Formula; Symmetry; System; Method; Remark; Result
vacancy-ordered double perovskite Cs2PdBr6; Fm-3m; -; vdW-DF-cx; -; "theoretical density 4.83 g/cm^3; energy above the convex hull of competing phases -48 meV atom⁻¹"
BAs (dopant: Be, doping density: 10^19.43/cm³, growth: 700 °C at anion share 0.25); -; -; HSE (25% exact exchange, 33% in cubic BN) defect energies in mass action; -; "log10 hole carrier concentration (cm-3) 19.43; chemical-potential supersaturation 0.396 eV"
Y5Ni2Pb; I4/mcm; species: O2; r²SCAN; -; "exothermicity of the O2 uptake reaction 12.76 eV per molecule; first-step O2 uptake by mass 4.2 %"
ZnTe doped to 10^16 cm⁻³ with lithium, grown at 560 °C in 10^−1 bar of hydrogen with the anion chemical potential a fraction 1 of the way from the anion-poor to the anion-rich limit, and subsequently annealed at 500 °C; -; -; HSE (33% exact exchange) defect energies in mass action; -; log10 hole carrier concentration (cm-3) 16.48
alpha-AuSe; -; -; r²SCAN+rVV10; -; "theoretical density 9.75 g/cm^3; energy above the convex hull of competing phases -54 meV atom⁻¹; crystal binding energy relative to isolated atoms 3.34 eV per atom; electronic density of states at the Fermi level N(E_F) 0.10 per eV per atom"
LaCuC; P42/mmc; compare: mixture; LDA against the same mixture; -; LDA energy relative to the mixture of competing phases 104 meV atom⁻¹
TiAs2-type HfSb2(110); -; -; r²SCAN; -; γ_surf 0.89 J m⁻²
Cs2TiO3; Cmcm; -; r²SCAN+rVV10; -; electron effective mass 1.38 m_0
Ca3NdNi4; P-6m2; -; r²SCAN; -; E_form -0.16 eV per atom
4H-SiC:Al ([Al] = 10^19.95 cm⁻³, growth temperature 2200 °C, anion share 1); -; -; VASP (PBEsol with hybrid band edges); -; "log10 hole carrier concentration (cm-3) 17.56; acceptor binding energy 0.354 eV; chemical-potential supersaturation -0.329 eV"
Cu: the Cu(111) surface with 2 C and 3 O added, structure 61c202; -; -; our DFT code (PBEsol); -; total energy change from the initial state 1.68 eV
Ca2CuNiN2; P42/mnm; -; r²SCAN; -; E_form -0.69 eV per atom
CaLa2Ir2; Cmmm; -; r²SCAN+rVV10; -; "theoretical density 8.58 g/cm^3; energy above the convex hull of competing phases 65 meV atom⁻¹; crystal binding energy relative to isolated atoms 5.72 eV per atom; electronic density of states at the Fermi level N(E_F) 0.42 per eV per atom"
LaNiZn4; P-6m2; -; r²SCAN; -; E_form -0.35 eV per atom
Ba4Ge4H(001); Pmc21; -; r²SCAN+rVV10; -; γ_surf 0.50 J m⁻²
LaNiIn(11-21); P-62m; -; RPBE; on the LaNi side of (11−21), nearest to Ni; "E_a(N2(g) dissociative adsorption, RPBE) 0.71 eV; RPBE activation energy for N2* dissociation 1.15 eV; RPBE transition-state energy for N2 dissociation 0.71 eV; final-state energy E_FS for N2 dissociation (adjacent fragments, RPBE) -0.50 eV"